With DFT-HSE06, we obtain for Sn on C's site next to a vacancy of C in C (Fd-3m) (charge +1, spin 1/2, about C2h symmetry, nucleus: C with 3 C at 1.51 to 1.52 Å and 1 Sn at 2.10 Å, 2.85 Å from the atom with the most spin, mean of 4 alike) a ¹³C hyperfine A-tensor eigenvalue closest to zero of 12.4 MHz, a principal ¹³C hyperfine coupling constant of intermediate magnitude of 12.7 MHz, an A(¹³C) principal value (largest in magnitude) of 38.5 MHz and a core-polarization contribution to the ¹³C isotropic hyperfine coupling constant of -9.77 MHz.

With DFT-HSE06, we obtain for Be on Si's site next to Mg on Si's site in 4H-SiC (P63mc) (4H polytype, charge 0, spin 1, on the hexagonal site of Si and the hexagonal site of Si, about C1 symmetry, nucleus: C with 3 Si at 1.86 to 1.90 Å, 5.52 Å from the atom with the most spin) (remark: may be spin-contaminated) a ¹³C hyperfine A-tensor eigenvalue closest to zero of -7.12 MHz, a principal ¹³C hyperfine coupling constant of intermediate magnitude of -7.48 MHz, an A(¹³C) principal value (largest in magnitude) of -52.9 MHz and a core-polarization contribution to the ¹³C isotropic hyperfine coupling constant of 17.3 MHz.